Relaxed structures from a DFT study of TiI adsorbed on Al-terminated Al3Ti(110) precovered with 5.7 Al(CH3) per nm²

They can include metastable forms and reference structures, such as a clean host or a free molecule. Learned potentials proposed many of the starting structures, and made any amorphous part.

A slab (Al74C8H24ITi19), relaxed in rev-vdW-DF2 with the first 48 atoms held:
126
Lattice="10.842 0 0 -2.7105 12.9145 0 0 0 25" pbc="T T F"
Al 1.355 2.152 6
Al 4.066 2.152 6
Al 6.776 2.152 6
Al 9.487 2.152 6
Al -1.355 6.457 6
Al 1.355 6.457 6
Al 4.066 6.457 6
Al 6.776 6.457 6
Al -1.355 10.762 6
Al 1.355 10.762 6
Al 4.066 10.762 6
Al 6.776 10.762 6
Al 0 0 7.355
Ti 2.711 0 7.355
Al 5.421 0 7.355
Ti 8.132 0 7.355
Ti 0 4.305 7.355
Al 2.71 4.305 7.355
Ti 5.421 4.305 7.355
Al 8.132 4.305 7.355
Al 0 8.61 7.355
Ti 2.711 8.61 7.355
Al 5.421 8.61 7.355
Ti 8.131 8.61 7.355
Al 1.355 2.152 8.71
Al 4.066 2.152 8.71
Al 6.776 2.152 8.71
Al 9.487 2.152 8.71
Al -1.355 6.457 8.71
Al 1.355 6.457 8.71
Al 4.066 6.457 8.71
Al 6.776 6.457 8.71
Al -1.355 10.762 8.71
Al 1.355 10.762 8.71
Al 4.066 10.762 8.71
Al 6.776 10.762 8.71
Ti 0 0 10.066
Al 2.711 0 10.066
Ti 5.421 0 10.066
Al 8.132 0 10.066
Al 0 4.305 10.066
Ti 2.71 4.305 10.066
Al 5.421 4.305 10.066
Ti 8.132 4.305 10.066
Ti 0 8.61 10.066
Al 2.711 8.61 10.066
Ti 5.421 8.61 10.066
Al 8.131 8.61 10.066
Al 1.351 2.14 11.444
Al 4.069 2.145 11.379
Al 6.779 2.156 11.393
Al 4.056 6.439 11.416
Al 6.779 6.446 11.412
Al 1.349 6.451 11.391
Al 9.484 6.456 11.417
Al -1.363 10.775 11.426
Al 1.356 10.762 11.387
Al 4.06 10.767 11.395
Al 6.778 10.782 11.434
Al 9.482 2.152 11.468
Al -0.003 8.597 12.711
Al 5.399 8.607 12.685
Ti 8.111 8.585 12.722
Ti -0.006 4.326 12.827
Ti 5.425 4.319 12.825
Ti 0.015 12.877 12.754
Ti 5.405 12.897 12.771
Al 5.425 0.026 12.879
Al -0.005 0.054 12.866
Al 2.706 4.236 12.911
Al 8.132 4.332 12.942
Ti 2.705 8.605 12.884
Al 4.057 2.053 13.992
Al 6.777 2.123 14.023
Al 1.362 6.441 14.018
Al 1.38 10.825 14.017
Al 4.034 10.848 14.026
Al 4.038 6.452 14.059
Al 6.759 6.523 14.135
Al -1.32 6.577 14.128
Al -1.304 10.668 14.131
Al 6.722 10.68 14.15
Al 1.371 2.088 14.207
Al 9.481 2.155 14.253
Al 5.098 8.658 15.329
Al 5.194 4.25 15.413
Al 0.116 4.254 15.429
Al 0.176 8.611 15.446
Ti 8.171 8.742 15.506
Al -0.33 12.881 15.52
Al 5.795 12.905 15.541
Al 8.149 11.408 16.263
Al 0.027 1.197 16.454
I 7.753 6.297 16.978
H 1.832 12.609 16.952
H 6.683 0.751 17.224
C 1.046 8.702 17.239
C 0.77 12.788 17.18
C 4.713 12.849 17.218
C 4.711 4.027 17.311
C 0.47 4.744 17.31
H 1.883 7.993 17.314
C 4.721 8.707 17.285
H 4.163 11.899 17.311
H 3.787 3.429 17.385
H 0.455 5.842 17.397
H 1.43 9.714 17.445
H 3.924 9.433 17.501
H 1.463 4.387 17.627
H 4.399 7.713 17.631
H 3.409 0.817 17.746
H 8.482 9.041 17.74
H 4.542 4.993 17.811
C 8.328 10.141 17.824
H 0.425 11.98 17.844
H 5.503 3.493 17.859
H 5.619 8.992 17.852
H -0.277 4.338 18.005
H 0.308 8.45 18.018
H 8.055 0.047 18.113
C 0.039 1.575 18.412
H -1.616 10.49 18.358
H 7.458 10.253 18.49
H 0.932 2.138 18.721
H 9.993 2.145 18.727
H 0.037 0.623 18.966

A slab (Al74C8H24ITi19), relaxed in rev-vdW-DF2 with the first 48 atoms held:
126
Lattice="10.842 0 0 -2.7105 12.9145 0 0 0 25" pbc="T T F"
Al 1.355 2.152 6
Al 4.066 2.152 6
Al 6.776 2.152 6
Al 9.487 2.152 6
Al -1.355 6.457 6
Al 1.355 6.457 6
Al 4.066 6.457 6
Al 6.776 6.457 6
Al -1.355 10.762 6
Al 1.355 10.762 6
Al 4.066 10.762 6
Al 6.776 10.762 6
Al 0 0 7.355
Ti 2.711 0 7.355
Al 5.421 0 7.355
Ti 8.132 0 7.355
Ti 0 4.305 7.355
Al 2.71 4.305 7.355
Ti 5.421 4.305 7.355
Al 8.132 4.305 7.355
Al 0 8.61 7.355
Ti 2.711 8.61 7.355
Al 5.421 8.61 7.355
Ti 8.131 8.61 7.355
Al 1.355 2.152 8.71
Al 4.066 2.152 8.71
Al 6.776 2.152 8.71
Al 9.487 2.152 8.71
Al -1.355 6.457 8.71
Al 1.355 6.457 8.71
Al 4.066 6.457 8.71
Al 6.776 6.457 8.71
Al -1.355 10.762 8.71
Al 1.355 10.762 8.71
Al 4.066 10.762 8.71
Al 6.776 10.762 8.71
Ti 0 0 10.066
Al 2.711 0 10.066
Ti 5.421 0 10.066
Al 8.132 0 10.066
Al 0 4.305 10.066
Ti 2.71 4.305 10.066
Al 5.421 4.305 10.066
Ti 8.132 4.305 10.066
Ti 0 8.61 10.066
Al 2.711 8.61 10.066
Ti 5.421 8.61 10.066
Al 8.131 8.61 10.066
Al 1.351 2.14 11.443
Al 4.07 2.144 11.379
Al 6.78 2.157 11.393
Al 4.055 6.438 11.416
Al 6.778 6.445 11.411
Al 1.348 6.452 11.39
Al 9.483 6.456 11.417
Al -1.364 10.775 11.425
Al 1.355 10.761 11.386
Al 4.059 10.768 11.395
Al 6.778 10.782 11.434
Al 9.483 2.152 11.469
Al -0.007 8.599 12.716
Al 5.395 8.608 12.676
Ti 8.106 8.584 12.729
Ti -0.007 4.327 12.828
Ti 5.425 4.318 12.824
Ti 0.016 12.877 12.754
Ti 5.405 12.898 12.771
Al 5.426 0.028 12.878
Al -0.004 0.054 12.866
Al 2.706 4.234 12.91
Al 8.133 4.331 12.94
Ti 2.703 8.605 12.885
Al 4.058 2.054 13.994
Al 6.779 2.121 14.023
Al 1.363 6.441 14.014
Al 1.384 10.827 14.015
Al 4.038 10.849 14.024
Al 4.038 6.447 14.059
Al 6.763 6.518 14.128
Al -1.317 6.574 14.129
Al -1.298 10.673 14.131
Al 6.729 10.685 14.148
Al 1.372 2.086 14.205
Al 9.483 2.158 14.256
Al 5.094 8.653 15.308
Al 5.214 4.25 15.413
Al 0.131 4.252 15.43
Al 0.19 8.612 15.453
Ti 8.195 8.747 15.507
Al -0.326 12.884 15.521
Al 5.8 12.904 15.543
Al 8.156 11.409 16.263
Al 0.03 1.198 16.455
H 1.845 12.689 16.95
I 7.795 6.291 16.968
C 1.116 8.702 17.218
C 0.774 12.794 17.181
C 4.718 12.848 17.218
H 6.748 0.801 17.264
C 4.76 4.034 17.318
C 0.517 4.745 17.305
H 1.952 7.988 17.269
C 4.795 8.704 17.277
H 4.099 11.937 17.271
H 3.848 3.42 17.412
H 0.519 5.843 17.388
H 1.514 9.711 17.409
H 4.038 9.465 17.52
H 1.509 4.375 17.607
H 4.439 7.723 17.627
H 8.558 9.043 17.728
H 3.354 0.792 17.785
H 4.582 5 17.814
H 5.72 8.946 17.818
C 8.368 10.137 17.818
H 0.479 11.938 17.809
H 5.569 3.517 17.858
H -0.226 4.353 18.012
H 0.403 8.457 18.023
H 5.354 12.875 18.116
H -1.581 10.512 18.345
C 0.035 1.584 18.411
H 7.503 10.221 18.495
H 0.929 2.143 18.724
H 9.991 2.162 18.716
H 0.022 0.635 18.97

A slab (Al74C8H24ITi19), relaxed in rev-vdW-DF2 with the first 48 atoms held:
126
Lattice="10.842 0 0 -2.7105 12.9145 0 0 0 25" pbc="T T F"
Al 1.355 2.152 6
Al 4.066 2.152 6
Al 6.776 2.152 6
Al 9.487 2.152 6
Al -1.355 6.457 6
Al 1.355 6.457 6
Al 4.066 6.457 6
Al 6.776 6.457 6
Al -1.355 10.762 6
Al 1.355 10.762 6
Al 4.066 10.762 6
Al 6.776 10.762 6
Al 0 0 7.355
Ti 2.711 0 7.355
Al 5.421 0 7.355
Ti 8.132 0 7.355
Ti 0 4.305 7.355
Al 2.71 4.305 7.355
Ti 5.421 4.305 7.355
Al 8.132 4.305 7.355
Al 0 8.61 7.355
Ti 2.711 8.61 7.355
Al 5.421 8.61 7.355
Ti 8.131 8.61 7.355
Al 1.355 2.152 8.71
Al 4.066 2.152 8.71
Al 6.776 2.152 8.71
Al 9.487 2.152 8.71
Al -1.355 6.457 8.71
Al 1.355 6.457 8.71
Al 4.066 6.457 8.71
Al 6.776 6.457 8.71
Al -1.355 10.762 8.71
Al 1.355 10.762 8.71
Al 4.066 10.762 8.71
Al 6.776 10.762 8.71
Ti 0 0 10.066
Al 2.711 0 10.066
Ti 5.421 0 10.066
Al 8.132 0 10.066
Al 0 4.305 10.066
Ti 2.71 4.305 10.066
Al 5.421 4.305 10.066
Ti 8.132 4.305 10.066
Ti 0 8.61 10.066
Al 2.711 8.61 10.066
Ti 5.421 8.61 10.066
Al 8.131 8.61 10.066
Al 1.347 2.144 11.423
Al 4.055 2.145 11.409
Al 6.767 2.149 11.403
Al 9.486 2.133 11.397
Al -1.356 6.475 11.415
Al 1.354 6.473 11.414
Al 4.071 6.463 11.399
Al 6.77 6.458 11.36
Al 4.067 10.753 11.41
Al 6.783 10.774 11.39
Al 1.346 10.732 11.459
Al -1.354 10.766 11.457
Ti -0.042 4.287 12.711
Al 2.684 4.309 12.718
Al 2.699 12.874 12.668
Ti 2.702 0.01 12.833
Ti 8.113 0.015 12.849
Al 0.011 8.61 12.848
Ti 2.732 8.577 12.77
Ti 8.126 8.613 12.751
Ti 5.405 4.305 12.863
Al 8.129 4.319 12.908
Al 5.427 8.628 12.868
Al 10.818 0.018 13.013
Al 6.785 2.123 14.03
Al 4.103 6.511 14.04
Al 6.8 6.606 13.95
Al 6.753 10.742 14.032
Al 4.077 2.103 14.067
Al 9.489 2.175 14.129
Al 1.38 2.31 14.113
Al 1.433 6.399 14.125
Al 9.481 6.419 14.097
Al 4.081 10.68 14.054
Al -1.382 10.696 14.213
Al 1.366 10.742 14.251
Al 2.989 12.877 15.28
Al 6.187 4.418 15.391
Ti 0.052 4.482 15.444
Al -0.297 12.888 15.436
Al 2.878 4.258 15.507
Al 2.369 8.602 15.532
Al 8.484 8.564 15.538
Al 0.004 7.112 16.243
Al -0.011 9.795 16.453
I 9.692 2.425 16.929
H 6.335 8.186 16.966
C 6.825 4.824 17.215
H 7.868 5.174 17.163
C 3.425 8.553 17.228
C 7.351 8.555 17.176
H 4.266 9.264 17.191
C 5.86 0.072 17.256
C 2.175 0.398 17.349
C 3.617 4.124 17.374
H 3.848 7.548 17.399
H 6.926 0.232 17.485
H 2.164 1.492 17.47
H 4.435 3.405 17.531
H 0.638 4.772 17.629
H 7.263 9.58 17.575
H 1.217 0.006 17.721
H 5.283 0.909 17.675
H 6.215 5.629 17.651
H 2.822 12.05 17.73
H 3.922 5.095 17.791
C 0.227 5.797 17.765
H 6.788 3.951 17.881
H 2.759 3.765 17.969
H 7.786 7.927 17.969
H 0.271 12.902 17.972
H 2.805 8.809 18.101
H -0.673 5.688 18.388
H 1.009 6.298 18.364
C 0 10.163 18.412
H -0.924 10.662 18.74
H 0.851 10.788 18.722
H 0.075 9.208 18.958

A slab (Al74C8H24ITi19), relaxed in rev-vdW-DF2 with the first 48 atoms held:
126
Lattice="10.842 0 0 -2.7105 12.9145 0 0 0 25" pbc="T T F"
Al 1.355 2.152 6
Al 4.066 2.152 6
Al 6.776 2.152 6
Al 9.487 2.152 6
Al -1.355 6.457 6
Al 1.355 6.457 6
Al 4.066 6.457 6
Al 6.776 6.457 6
Al -1.355 10.762 6
Al 1.355 10.762 6
Al 4.066 10.762 6
Al 6.776 10.762 6
Al 0 0 7.355
Ti 2.711 0 7.355
Al 5.421 0 7.355
Ti 8.132 0 7.355
Ti 0 4.305 7.355
Al 2.71 4.305 7.355
Ti 5.421 4.305 7.355
Al 8.132 4.305 7.355
Al 0 8.61 7.355
Ti 2.711 8.61 7.355
Al 5.421 8.61 7.355
Ti 8.131 8.61 7.355
Al 1.355 2.152 8.71
Al 4.066 2.152 8.71
Al 6.776 2.152 8.71
Al 9.487 2.152 8.71
Al -1.355 6.457 8.71
Al 1.355 6.457 8.71
Al 4.066 6.457 8.71
Al 6.776 6.457 8.71
Al -1.355 10.762 8.71
Al 1.355 10.762 8.71
Al 4.066 10.762 8.71
Al 6.776 10.762 8.71
Ti 0 0 10.066
Al 2.711 0 10.066
Ti 5.421 0 10.066
Al 8.132 0 10.066
Al 0 4.305 10.066
Ti 2.71 4.305 10.066
Al 5.421 4.305 10.066
Ti 8.132 4.305 10.066
Ti 0 8.61 10.066
Al 2.711 8.61 10.066
Ti 5.421 8.61 10.066
Al 8.131 8.61 10.066
Al 1.347 2.144 11.424
Al 4.055 2.145 11.409
Al 6.767 2.15 11.403
Al 9.486 2.133 11.397
Al -1.356 6.475 11.415
Al 1.355 6.473 11.415
Al 4.071 6.463 11.398
Al 6.77 6.458 11.361
Al 4.068 10.752 11.41
Al 6.784 10.774 11.39
Al 1.346 10.732 11.459
Al -1.354 10.766 11.457
Ti -0.041 4.287 12.71
Al 2.685 4.308 12.719
Al 2.7 12.874 12.668
Ti 2.703 0.01 12.833
Ti 8.114 0.015 12.849
Al 0.012 8.61 12.848
Ti 2.733 8.577 12.77
Ti 8.127 8.613 12.751
Ti 5.407 4.305 12.864
Al 8.13 4.32 12.907
Al 5.428 8.628 12.867
Al 10.819 0.019 13.012
Al 6.786 2.122 14.029
Al 4.103 6.511 14.038
Al 6.8 6.607 13.952
Al 6.755 10.743 14.032
Al 4.078 2.103 14.067
Al 9.49 2.174 14.129
Al 1.381 2.31 14.114
Al 1.433 6.397 14.125
Al 9.481 6.419 14.097
Al 4.083 10.678 14.054
Al -1.379 10.699 14.213
Al 1.369 10.742 14.251
Al 2.996 12.875 15.279
Al 6.2 4.417 15.39
Ti 0.051 4.482 15.444
Al -0.288 12.889 15.437
Al 2.878 4.258 15.508
Al 2.369 8.599 15.533
Al 8.484 8.568 15.537
Al 0.001 7.112 16.242
Al -0.009 9.796 16.452
I 9.694 2.422 16.929
H 6.306 8.302 16.946
C 6.83 4.825 17.216
H 7.873 5.174 17.169
C 3.418 8.538 17.233
C 7.349 8.569 17.174
C 5.877 0.07 17.254
H 3.951 7.578 17.335
H 4.173 9.34 17.259
C 2.192 0.402 17.351
C 3.617 4.13 17.374
H 6.947 0.219 17.477
H 2.185 1.496 17.469
H 4.439 3.416 17.533
H 0.641 4.771 17.625
H 6.218 5.632 17.648
H 7.351 9.574 17.629
H 1.234 0.015 17.727
H 5.312 0.914 17.676
H 2.833 12.052 17.732
H 3.918 5.105 17.788
C 0.229 5.796 17.763
H 6.789 3.954 17.885
H 7.725 7.862 17.93
H 2.762 3.769 17.972
H 0.288 12.904 17.971
H 2.77 8.659 18.116
H -0.67 5.684 18.388
H 1.011 6.297 18.361
C 0.014 10.164 18.412
H -0.897 10.683 18.744
H 0.881 10.77 18.716
H 0.071 9.208 18.958

A slab (Al74C8H24ITi19), relaxed in rev-vdW-DF2 with the first 48 atoms held:
126
Lattice="10.842 0 0 -2.7105 12.9145 0 0 0 25" pbc="T T F"
Al 1.355 2.152 6
Al 4.066 2.152 6
Al 6.776 2.152 6
Al 9.487 2.152 6
Al -1.355 6.457 6
Al 1.355 6.457 6
Al 4.066 6.457 6
Al 6.776 6.457 6
Al -1.355 10.762 6
Al 1.355 10.762 6
Al 4.066 10.762 6
Al 6.776 10.762 6
Al 0 0 7.355
Ti 2.711 0 7.355
Al 5.421 0 7.355
Ti 8.132 0 7.355
Ti 0 4.305 7.355
Al 2.71 4.305 7.355
Ti 5.421 4.305 7.355
Al 8.132 4.305 7.355
Al 0 8.61 7.355
Ti 2.711 8.61 7.355
Al 5.421 8.61 7.355
Ti 8.131 8.61 7.355
Al 1.355 2.152 8.71
Al 4.066 2.152 8.71
Al 6.776 2.152 8.71
Al 9.487 2.152 8.71
Al -1.355 6.457 8.71
Al 1.355 6.457 8.71
Al 4.066 6.457 8.71
Al 6.776 6.457 8.71
Al -1.355 10.762 8.71
Al 1.355 10.762 8.71
Al 4.066 10.762 8.71
Al 6.776 10.762 8.71
Ti 0 0 10.066
Al 2.711 0 10.066
Ti 5.421 0 10.066
Al 8.132 0 10.066
Al 0 4.305 10.066
Ti 2.71 4.305 10.066
Al 5.421 4.305 10.066
Ti 8.132 4.305 10.066
Ti 0 8.61 10.066
Al 2.711 8.61 10.066
Ti 5.421 8.61 10.066
Al 8.131 8.61 10.066
Al 4.068 2.146 11.413
Al 6.777 2.153 11.39
Al 9.486 2.15 11.433
Al 6.79 6.447 11.384
Al 1.339 6.469 11.446
Al 4.077 6.459 11.433
Al 9.477 6.452 11.389
Al -1.36 10.776 11.433
Al 1.358 10.771 11.433
Al 4.069 10.77 11.419
Al 6.787 10.775 11.443
Al 1.345 2.133 11.459
Ti 2.724 8.598 12.591
Al 2.712 4.331 12.687
Ti 0.006 4.348 12.826
Al 5.409 8.636 12.823
Ti 8.132 8.592 12.814
Al 0.034 8.661 12.798
Al -2.708 12.911 12.836
Ti 0.023 12.89 12.759
Ti 5.395 12.886 12.759
Ti 5.406 4.321 12.853
Al 2.708 12.871 12.915
Al 8.115 4.25 12.964
Al 6.728 2.099 14.036
Al 6.788 6.433 14.029
Al 9.472 6.523 14.012
Al 4.061 2.079 14.058
Al 9.437 2.046 14.15
Al 1.357 2.136 14.209
Al 1.355 6.577 14.216
Al 4.093 6.561 14.168
Al 6.758 10.748 14.191
Al -1.352 10.789 14.171
Al 1.358 10.752 14.198
Al 4.058 10.759 14.153
Al 2.794 4.326 15.273
Ti 2.759 8.688 15.3
Al -0.491 4.236 15.418
Al -0.005 8.656 15.648
Al -0.421 12.892 15.557
Al 5.765 12.85 15.564
Al 5.482 8.591 15.668
Al -0.043 1.31 16.403
Al 8.086 11.496 16.401
H 7.461 7.325 16.881
H 3.528 12.801 16.893
C 3.387 0.03 17.222
H 4.115 0.857 17.19
C 3.026 4.332 17.24
C 9.769 4.779 17.229
H 9.188 5.712 17.167
C 6.463 7.694 17.15
C 4.588 12.903 17.168
H 4.085 4.556 17.448
H 5.834 6.832 17.432
H 1.239 12.006 17.352
H 8.986 8.416 17.528
C -0.767 8.492 17.464
H 7.425 0.942 17.707
H 2.779 3.353 17.675
H 9.138 4.011 17.697
H 2.411 5.114 17.71
H -0.212 4.965 17.891
H -0.317 7.604 17.933
I 2.982 8.83 17.924
H 4.834 12.085 17.864
H 6.55 8.342 18.034
H -0.442 9.374 18.039
H 2.756 0.173 18.112
C 0.033 1.814 18.325
C 7.993 11.032 18.326
H 0.56 2.76 18.512
H 7.742 9.985 18.533
H 9.862 1.897 18.749
H -1.889 11.251 18.818
H 7.222 11.668 18.79
H 0.559 1.018 18.875

A slab (Al74C8H24Ti18), relaxed in rev-vdW-DF2 with the first 48 atoms held:
124
Lattice="10.842 0 0 -2.7105 12.9145 0 0 0 25" pbc="T T F"
Al 1.355 2.152 6
Al 4.066 2.152 6
Al 6.776 2.152 6
Al 9.487 2.152 6
Al -1.355 6.457 6
Al 1.355 6.457 6
Al 4.066 6.457 6
Al 6.776 6.457 6
Al -1.355 10.762 6
Al 1.355 10.762 6
Al 4.066 10.762 6
Al 6.776 10.762 6
Al 0 0 7.355
Ti 2.711 0 7.355
Al 5.421 0 7.355
Ti 8.132 0 7.355
Ti 0 4.305 7.355
Al 2.71 4.305 7.355
Ti 5.421 4.305 7.355
Al 8.132 4.305 7.355
Al 0 8.61 7.355
Ti 2.711 8.61 7.355
Al 5.421 8.61 7.355
Ti 8.131 8.61 7.355
Al 1.355 2.152 8.71
Al 4.066 2.152 8.71
Al 6.776 2.152 8.71
Al 9.487 2.152 8.71
Al -1.355 6.457 8.71
Al 1.355 6.457 8.71
Al 4.066 6.457 8.71
Al 6.776 6.457 8.71
Al -1.355 10.762 8.71
Al 1.355 10.762 8.71
Al 4.066 10.762 8.71
Al 6.776 10.762 8.71
Ti 0 0 10.066
Al 2.711 0 10.066
Ti 5.421 0 10.066
Al 8.132 0 10.066
Al 0 4.305 10.066
Ti 2.71 4.305 10.066
Al 5.421 4.305 10.066
Ti 8.132 4.305 10.066
Ti 0 8.61 10.066
Al 2.711 8.61 10.066
Ti 5.421 8.61 10.066
Al 8.131 8.61 10.066
Al 1.352 2.141 11.442
Al 4.067 2.146 11.378
Al 9.487 2.146 11.435
Al 6.775 2.152 11.372
Al 1.356 6.457 11.408
Al 4.062 6.452 11.414
Al 6.78 6.453 11.419
Al 9.485 6.458 11.397
Al -1.361 10.783 11.438
Al 1.358 10.759 11.391
Al 4.064 10.757 11.398
Al 6.783 10.781 11.436
Ti 2.734 0 12.741
Al -0.011 8.616 12.675
Al 5.432 8.605 12.681
Ti 5.396 12.906 12.74
Ti -0.006 4.307 12.789
Ti 5.426 4.301 12.795
Ti 8.133 8.607 12.838
Al 5.416 0.036 12.877
Al 0.006 0.061 12.857
Al 2.71 4.225 12.87
Al 8.136 4.257 12.928
Ti 2.712 8.598 12.946
Al 4.066 2.104 14.005
Al 6.776 2.065 13.987
Al 1.357 6.369 14.042
Al -1.344 6.487 14.036
Al 1.373 10.857 14.02
Al 4.049 10.851 14.026
Al 4.056 6.385 14.064
Al 6.798 6.521 14.076
Al -1.318 10.768 14.138
Al 6.745 10.763 14.136
Al 1.371 2.14 14.223
Al 9.45 2.064 14.191
Al 0.331 8.612 15.224
Al 5.116 8.61 15.245
Al -0.185 4.167 15.409
Al 5.671 4.287 15.373
Al 5.834 12.839 15.574
Al -0.427 12.872 15.559
Al 8.13 11.456 16.334
Al -0.001 1.278 16.442
H 1.694 12.291 16.986
H 6.546 0.707 17.058
C 0.781 12.884 17.148
H -0.851 5.839 17.238
C 0.366 8.633 17.204
C 5.068 8.588 17.226
C 4.629 12.864 17.163
C 5.907 4.234 17.327
C -0.46 4.809 17.263
H 4.135 11.888 17.306
H 3.804 1.001 17.383
H 4.088 8.195 17.541
H 6.965 4.405 17.586
H 1.118 7.912 17.561
H 5.854 7.937 17.637
H -0.61 8.359 17.63
H 0.635 9.636 17.567
H 5.195 9.597 17.643
H 5.612 3.258 17.744
H 9.675 4.182 17.824
H 0.489 4.826 17.823
H 5.31 5.016 17.823
H 8.014 9.425 17.947
H 0.268 12.485 18.038
H 7.905 0.174 18.082
C 8.13 10.512 18.077
C 0.026 1.65 18.4
H -1.772 10.689 18.623
H 0.763 2.42 18.669
H 7.298 10.866 18.707
H 9.883 1.975 18.769
H 0.296 0.726 18.936
